DFT results

The etch step (*O)SiF3 + HF(g) → *OH + SiF4(g) (HF breaking the last Si-O back bond; once the site has reacted with 2 HF) on amorphous SiO2 with 4.1 OH per nm² (at a site where one Si atom starts bonded to F at 1.56, F at 1.57, F at 1.57, O at 1.60 Å, 1.45 nm² cell) was studied in rev-vdW-DF2//r2SCAN+rVV10 (remark: r2SCAN+rVV10 missed its lab check on barriers; a lower path may exist; one patch of a glass that a learned potential made; one site of one small amorphous model; the surface is metastable, as it has a lower form), where its reaction barrier with respect to the adsorbed reactant equals 1.31 eV.
The etch step (*Si)2(*SiH)Si• + CHF3(g) → (*Si)2(*SiH)SiF + CHF2(g) (the dangling bond taking F from CHF3) on H/Si(100)-(2×1) with H-Si-Si-H dimers (computational cell spanning 1.18 nm² in the surface plane) was studied in rev-vdW-DF2//r2SCAN+rVV10 (remark: r2SCAN+rVV10 missed its lab check on barriers; semilocal DFT tends to lower or remove radicals' barriers), where its reaction barrier measured from the adsorbed initial state equals 0.98 eV, its transition-state energy relative to the separated reactants equals 0.80 eV, its backward barrier from the surface-bound products equals 1.25 eV and its overall barrier height (greatest energy of any state above any preceding one, desorption steps included) equals 0.98 eV.